Simulation summary

- hexagonal BaAu5 (#191): r2SCAN meta-GGA electronic density of states near the Fermi level (within about 0.2 eV) 0.466 states/eV per atom
- hexagonal TiWAlC (#187): revPBE electronic density of states near the Fermi level (within about 0.2 eV) 0.555 states/eV per atom
- B2 PdCu, biaxially strained by +1.5% in the (110) plane: DFT (PBEsol) (remark: doubtful) electronic density of states near the Fermi level (within about 0.2 eV) 0.685 states/eV per atom
- cubic ordered Ta0.5Nb0.5Mo (#225): r2SCAN meta-GGA electronic density of states near the Fermi level (within about 0.2 eV) 0.559 states/eV per atom, mean magnitude of the group velocity on the Fermi surface 8.302 10⁵ m/s, orientationally averaged unscreened plasma frequency 8.290 eV, direction-averaged ρλ 6.654 10⁻¹⁶ Ω m²
- cubic Hf (#229): DFT (PBEsol) electronic density of states near the Fermi level (within about 0.2 eV) 1.753 states/eV per atom, mean magnitude of the group velocity on the Fermi surface 4.106 10⁵ m/s, orientationally averaged unscreened plasma frequency 6.701 eV, direction-averaged ρλ 5.293 10⁻¹⁶ Ω m², energy relative to hcp 164.7 meV per atom
- orthorhombic WGeSi (#43): revPBE electronic density of states near the Fermi level (within about 0.2 eV) 0.377 states/eV per atom
- trigonal Nb2ZrC3 (#164), in the Hf2ZrC3 lattice: DFT-LDA electronic density of states near the Fermi level (within about 0.2 eV) 0.327 states/eV per atom
- CsCl-type HfRu: WC electronic density of states near the Fermi level (within about 0.2 eV) 0.217 states/eV per atom, mean magnitude of the group velocity on the Fermi surface 6.512 10⁵ m/s
- rocksalt ZnTe: PW91 electronic density of states near the Fermi level (within about 0.2 eV) 0.485 states/eV per atom, mean magnitude of the group velocity on the Fermi surface 6.640 10⁵ m/s
- LaPt2B2C (I4/mmm): WC electronic density of states near the Fermi level (within about 0.2 eV) 0.368 states/eV per atom
- LiRhAl2 (Fm-3m): DFT (PBEsol) electronic density of states near the Fermi level (within about 0.2 eV) 0.370 states/eV per atom, mean magnitude of the group velocity on the Fermi surface 8.186 10⁵ m/s, arithmetic mean of the Voigt and Reuss shear moduli 64.60 GPa, E_VRH 166.1 GPa, C11 170.8 GPa, C12 108.0 GPa
- fluorite-type LuH2, +2.25% biaxial strain in (001), no Poisson relaxation: DFT (PBEsol) electronic density of states near the Fermi level (within about 0.2 eV) 0.198 states/eV per atom, mean magnitude of the group velocity on the Fermi surface 7.080 10⁵ m/s, orientationally averaged unscreened plasma frequency 5.015 eV, ħω_p,ab 5.033 eV, free-carrier plasma energy in the c direction 4.978 eV, direction-averaged ρλ 14.17 10⁻¹⁶ Ω m²